Compound & Space group & System & Method & Remark & Result \\
\hline
TiO$_{2}$ (amorphous) & - & reaction Ti-O + H2O → Ti-OH + H-O of one molecule with one Ti-O bond, one site picked for a low TS (d(Ti–O) = 1.88 Å, CN(attacked Ti) = 5 O, CN(leaving O) = 3 Ti, ∠Ti–O–Ti = 101° and 127° to the bond), product & r2SCAN+rVV10 & a learned potential made the glass; other bonds change too; the attacked bond doesn't fully break & attacked-Ti Bader charge 2.33 e; Bader charge on the leaving O atom -1.27 e; Bader charge on the O atom of the molecule -1.26 e; net Bader charge on the transferring H 0.64 e \\
Ni impurity at the Σ9 (221)[1$\bar{1}$0] symmetric tilt grain boundary in face-centered cubic Ag & - & area per solute atom of 0.76 nm² & RPBE & the same calculation in r2SCAN missed its lab check & min E$_{seg}$ vs. substitutional solute in bulk Ag (E$_{seg}$ < 0: segregation favored) -0.04 eV \\
trititanium aluminide & #194 & Ti randomly substituted for Al, defect-to-lattice-site ratio 6.2:100, corresponding to 25% of the aluminum positions & DFT (PBEsol) & - & Fermi-level DOS per atom 0.68 states/(eV atom) \\
O$_{2}$_i molecule in a-In-Ga-Zn-O at an In:Ga:Zn atomic ratio of 2:1:3 & - & charge q = 0, triplet-state O$_{2}$, no bonds from either O to metal cations & r2SCAN meta-GGA & a learned potential made the glass & O–O bond distance 1.208 Å; highest harmonic frequency from a partial Hessian of the defect atoms only 1574 cm^-1; mean QTAIM charge of those O atoms -0.05 e \\
one W atom on free-standing monolayer 1H-WS2 with a vacancy of one W and three of its S neighbours (cut from the upper face) & - & where it lands from above & r2SCAN+rVV10 & this method missed its lab check & out-of-plane position relative to the sheet center plane 0.09 Å \\
low quartz (silicon dioxide) & - & defect pair of H at an interstitial site and a native O interstitial ($\mathrm{H_{i}}$–$\mathrm{O_{i}}$), total magnetic moment 1 μB for q = 0 and 0 μB for q = -1, metastable configuration at q = 0 & HISS & one vibration describes it poorly; such values missed their lab check & Huang–Rhys S of the final charge state 0 after a vertical transition at the geometry of charge state -1 61; effective phonon energy ħΩ in charge state 0, along the 0/-1 configuration coordinate 33 meV; Huang–Rhys S of the final charge state -1 after a vertical transition at the geometry of charge state 0 68; effective phonon energy ħΩ in charge state -1, along the 0/-1 configuration coordinate 42 meV \\
intermediate in the aqueous cleavage of the Si-N bond of Si(NH2)2(OH)-NH2 (a cluster model of silicon nitride) by water & - & 3 further explicit waters, in pure water, associative path; at this point: adduct & ωB97M-V/SMD//B3LYP-D4 & - & WBI(Si–N_leaving) 0.39; IAO-derived charge of the silicon center 1.76 e; leaving N atom charge (IAO) -0.77 e \\
6-atom Rh cluster on bare Ta-terminated θ-TaN(0001) & - & putative global minimum, unreacted with the surface & DFT (PBEsol) & the same calculation in r2SCAN+rVV10 missed its lab check; a larger cell may hold a lower, longer shape & −E$_{form}$ per atom of the adsorbed cluster, relative to isolated adatoms (positive = stable) -0.01 eV; adatom detachment energy (one atom, final state an isolated adatom) 0.03 eV; E$_{f}$/atom, referenced to the bulk metal -0.84 eV; mean adsorption energy per atom relative to free atoms (positive = exothermic) 7.52 eV; E_4 + E_2 − E$_{N}$ (adsorbed clusters, N the total number of atoms) 0.15 eV; E_3 + E_3 − E$_{N}$ (adsorbed clusters, N the total number of atoms) 0.06 eV \\